{"formula": "4H-SiC", "sg": "P63mc", "case": "interstitial C next to interstitial O, 4H polytype, charge +1, spin 1/2, about Cs symmetry, nucleus: C with 1 C at 1.44 Å and 3 Si at 1.85 to 1.92 Å, 1.44 Å from the atom with the most spin", "xc": "HSE06", "smallest-magnitude principal value of the ¹³C hyperfine tensor [MHz]": 2.42, "intermediate-magnitude principal value of the ¹³C hyperfine tensor [MHz]": -17.9, "largest-magnitude principal value of the ¹³C hyperfine tensor [MHz]": -20.1, "core-polarization contribution to the ¹³C isotropic hyperfine coupling constant [MHz]": -5.40}
{"formula": "the aqueous cleavage of the Ge-O bond of Ge(OH)3-OSi(OH)3 (a cluster model of SiGe's oxide) by acid hydrolysis with H3O⁺", "case": "3 further explicit waters, etchant at 1 mol/L, associative path", "xc": "PBE0-D3(BJ)/SMD//B3LYP-D4", "remark": "this method missed its lab check; in ωB97M-V/SMD it lies below a neighboring minimum, so is no barrier from that side; probably too high, as the hydronium must stay beside the bond", "free energy of the Ge–O bond-forming transition state TS1 relative to the isolated reactants at 25 °C [kJ mol⁻¹]": 42.6, "Gibbs energy ΔG of transition state 2 (transfer of hydrogen) relative to the infinitely separated reactants at 25 °C [kJ mol⁻¹]": 61.5, "Gibbs free energy of TS3 (Ge-O bond cleavage and H transfer) relative to the separated reactants at 25 °C [kJ mol⁻¹]": 60.6}
{"formula": "alpha-Al2O3", "sg": "R-3c, No. 167", "case": "V_O-C_O pair, in its lowest form at each charge", "xc": "HSE06", "remark": "its two charges lie on unlike sites or axes; not checked against measurements", "trap level E_t − E_v (+/2+) [eV]": 2.87, "pressure coefficient of the (+2/+1) charge transition level with respect to the valence band edge [meV/GPa]": 21, "pressure coefficient of the (+2/+1) transition level relative to the conduction band, as depth below the CBM [meV/GPa]": 31}
{"formula": "gas-phase reaction Hf(CH3O)3Cp + Si(O)(OSiH3)2 → Hf(OSi(OCH3)(OSiH3)2)(CH3O)2Cp", "case": "second reactant: a molecular model of a silanone, which is an Si=O; surface modeled: silica", "xc": "ωB97X-D3(BJ)", "Hirshfeld charge at the Hf center of the product [e]": 0.75, "Hirshfeld charge q(Si) at the product's reaction site [e]": 0.57}
{"formula": "CH3C(C)CH(a) → CH3CCH(a) + C(a), NiAl(110), Al/Ni termination", "xc": "harmonic transition-state theory on rev-vdW-DF2", "remark": "this method missed its lab check on barriers", "log₁₀ of the forward rate constant k_f (s⁻¹) at 200 °C": 2.9, "log₁₀ of the forward rate constant k_f (s⁻¹) at 300 °C": 4.7, "log₁₀ of the forward rate constant k_f (s⁻¹) at 400 °C": 5.9, "log10 of the reverse reaction rate per site in s⁻¹ at unit coverages and 300 °C": 4.4}
{"formula": "t-ZrO2 (space group P42/nmc) co-doped with 3.12% Al and 3.12% Y on cation sites plus 1.56% compensating V_O per O site", "case": "stress-free, one quasi-random Zr30AlYO63 cell", "xc": "HSE06 on r2SCAN+rVV10 geometries", "remark": "not checked against measurements", "calculated VBM–CBM gap (counting any defect levels) [eV]": 5.55}
{"formula": "BaRu4Sb12", "sg": "Im-3", "case": "r2SCAN structure", "xc": "r2SCAN+SOC + Boltzmann transport with a constant relaxation time", "remark": "the same calculation in r2SCAN missed its lab check on Hall coefficients for a constant mean free path; the mean Hall coefficient's sign depends on the scattering that is assumed", "low-field Hall coefficient R_0 at T = 295 K [×10⁻¹⁰ m³/C]": -9.65}
{"formula": "iPrOH adsorbed on bare Cu(111)", "case": "coverage 1.14 per nm², intact", "xc": "rev-vdW-DF2", "remark": "the same calculation in r2SCAN+rVV10 missed its lab check", "adsorption energy E_ads (negative = exothermic) [eV]": -0.54}
{"formula": "Cu3Pd", "sg": "Pm-3m, No. 221", "case": "slip by 1/6[11-2] on the (111) plane, between atomic planes 2.12 Å apart", "xc": "PBEsol on r2SCAN geometries", "remark": "not checked against measurements", "unstable stacking fault energy γ_usf with relaxation only normal to the slip plane [mJ/m²]": 196, "generalized stacking fault energy (GSFE) at the end of the slip path, relaxed only normal to the fault plane [mJ/m²]": 128}
{"formula": "the gas-phase protolysis SiH2Cl2 + (CH3)2NNH2 → SiHCl2NHN(CH3)2 + H2", "xc": "ωB97M-V//ωB97X-D3(BJ)", "remark": "this method missed its lab check on activation energies", "enthalpic barrier at 298 K from infinitely separated reactants along the singlet reaction path [kJ mol⁻¹]": 136.8}
{"formula": "one Nb atom on free-standing monolayer 1H-MoS2 with a 21.8° tilt boundary of pentagons and heptagons, with Mo-Mo bonds", "case": "at the transition state for passing through", "xc": "r2SCAN+rVV10", "sheet distortion energy (E_dist) [eV]": 2.40}
{"formula": "reaction TaCl4(OAc)(g) → TaCl3(OAc)(g) + Cl(g)", "xc": "ωB97M-V//ωB97X-D3(BJ)", "remark": "not checked against measurements", "bond strength (BDE, 0 K) [eV]": 3.77}
{"formula": "Rh", "sg": "Fm-3m, No. 225", "case": "Ti solute substituting for Rh at the edge dislocation with Burgers vector 1/2⟨110⟩, Burgers vector 1/2⟨110⟩, line along ⟨112⟩, glide plane (111), one defect per 9.3 Å of line", "xc": "PBEsol", "remark": "the same calculation in r2SCAN missed its lab check in other metals", "defect–dislocation binding energy, positive for attraction [eV]": 0.31}
{"formula": "NbB2", "sg": "P6/mmm", "case": "Ru on B's site", "xc": "r²SCAN", "q_Bader(Ru) [e]": -1.14, "μ(Ru) [μ_B]": 0.0, "relaxation volume [Å3]": 14.0, "minimum Ru-B distance [angstrom]": 1.98}
{"formula": "Ru(chd)(CO)2 adsorbed on Al-terminated RuAl(100)", "case": "chd: 1,3-cyclohexadiene", "xc": "RPBE//rev-vdW-DF2", "remark": "the same calculation in rev-vdW-DF2 missed its lab check", "reaction energy to form it from solid ruthenium and gaseous CH4, H2O and H2 [eV]": 9.74}
{"formula": "beta-Ga2O3", "sg": "C2/m, No. 12", "case": "V_O-F_O pair, charge +1, on the O site with 3 Ga at 1.84 to 1.94 Å", "xc": "r²SCAN", "remark": "such values missed their lab check", "initial-state shift in O 1s core-electron binding energy (ΔCEBE) from its perfect-crystal value, for a single atom 2.4 Å from the defect center [eV]": 0.36, "initial-state shift in O 1s core-electron binding energy (ΔCEBE) from its perfect-crystal value, for a single atom 2.5 Å from the defect center [eV]": 0.51, "initial-state shift in O 1s core-electron binding energy (ΔCEBE) from its perfect-crystal value, for a single atom 3.0 Å from the defect center [eV]": 0.56, "initial-state shift in O 1s core-electron binding energy (ΔCEBE) from its perfect-crystal value, for a single atom 3.3 Å from the defect center [eV]": 0.44, "O 1s XPS BE shift vs. pristine bulk in the initial-state approximation (single atom 3.7 Å from the defect centre, 4th highest in value of 4 environments at this distance) [eV]": 0.37, "initial-state O 1s core-level shift (CLS, binding-energy scale) from the perfect lattice for one atom in the shell 3.7 Å from the defect center, ranked 3rd of the shell's 4 site classes by decreasing value [eV]": 0.44}
{"formula": "a-InGaZnO4 model prepared by cooling at 270 K/ps", "case": "O atom (bonded to 1 In, 1 Ga and 1 Zn at 1.83 to 2.08 Å), defect-free, quenched sample 1", "xc": "r2SCAN with semicore states", "remark": "such values missed their lab check; a learned potential made the glass", "C_Q(¹⁷O) [MHz]": 4.80}
{"formula": "the hcp Ru(0001) / fcc Rh(111) junction", "case": "listed from the bottom up, strained by up to 0.3%, close-packed rows parallel", "xc": "LAK + Landauer transport", "remark": "the same calculation in r2SCAN missed its lab check; an idealized interface", "Sharvin-corrected specific resistance [fΩ m²]": 0.353, "average reflection probability R for electrons incident from the lower Ru side [%]": 32.4, "average reflection probability R for electrons incident from the upper Rh side [%]": 48.4, "Landauer conductance divided by cross-sectional area [×10¹⁵ S/m²]": 1.145}
{"formula": "amorphous Si3N4 with 4.3 NH2 and 4.3 NH per nm²", "case": "reaction N-H* + MoO2(acac)2 → N-MoO(OH)(acac)2* (MoO2(acac)2 = bis(acetylacetonato)dioxomolybdenum), 2.33 nm² cell", "xc": "HSE06-D3(BJ)//r2SCAN+rVV10", "remark": "not checked against measurements; its edge-sharing tetrahedra may be unusually reactive; one patch of a glass that a learned potential made; the slab has a lower form", "annealed-surface reaction energy, separated reactants to adsorbed products [eV]": -0.85}
{"formula": "polar o-HfO2 with 6.25% of the cations replaced by Bi and 1.56% of the O sites left vacant as compensation", "case": "stress-free, one quasi-random Hf30Bi2O63 cell, uniform polarization reversal through the tetragonal structure", "xc": "PBEsol", "remark": "not checked against measurements; the tetragonal structure is distorted", "ferroelectric switching barrier [meV per formula unit]": 79.5, "reaction energy of polarization switching, E_final − E_initial, without dopant rearrangement [meV per formula unit]": 42.6, "P_s along c (ΔP/2) [μC/cm²]": 48.5}
{"formula": "gas-phase reaction Fe(CO)4(N2) → Fe(CO)4 + N2", "xc": "ωB97M(2)//PBE0-D3(BJ)", "remark": "this method missed its lab check; far from the other functionals; a ground state's spin is unsure", "BDE at 298 K [kJ mol⁻¹]": 133.2}
{"formula": "bare (100) face of TiN", "case": "reaction Ru(EtCp)2 → C14H17Ru* + H* (by C-H scission, on the surface's metal atoms; Ru(EtCp)2 = bis(ethylcyclopentadienyl)ruthenium) at a full inhibitor layer of 3-hexyne (bound by hexyne → C6H9* + ½ H2; 2.8 per nm²), less one molecule per cell,, 1.78 nm² cell", "xc": "r2SCAN+rVV10", "remark": "its electronic state is in doubt", "transition-state Bader charge of the reacting Ti atom [e]": 1.85, "transition-state Bader charge of the reacting C atom [e]": -0.34, "transition-state Bader charge of the reacting H atom [e]": -0.20}
{"formula": "B3 AlAs", "case": "Li hopping between interstitial positions, path: the lowest for long-range travel, charge +1", "xc": "r²SCAN", "remark": "not checked against measurements", "lowest eigenvalue of the saddle-point elastic dipole tensor relative to the orientation-averaged ground state (positive for lattice expansion) [eV]": -0.7, "middle principal value of the elastic dipole difference between the transition state and the orientational average of the ground state, positive for expansion [eV]": 2.0, "largest principal value of the saddle-point elastic dipole tensor relative to the orientationally averaged ground-state dipole tensor (positive for lattice expansion) [eV]": 2.0}
{"formula": "HfZrO4", "sg": "Pc, No. 7", "case": "H_i-F_O pair, polar orthorhombic phase, Hf and Zr in alternate (001) planes, charge -2, at a 3-fold site of O, C1 symmetry, local vibrational mode: the 3rd highest of 3", "xc": "r²SCAN", "harmonic frequency ω [cm-1]": 857, "harmonic frequency calculated in the 96-atom host supercell with one k-point [cm-1]": 863}